Computed values

Crystal	Symmetry	Method	Result
BaInGeH	P3m1	DFT (r2SCAN)	calculated Kane parameter E<sub>p</sub> for the transition across the lowest direct bandgap 10.71 eV; calculated optical absorption edge minus bandgap 0.05 eV
B3 Li1 S6 Sr1	Cc	DFT (r2SCAN)	calculated Kane parameter E<sub>p</sub> for the transition across the lowest direct bandgap 0.05 eV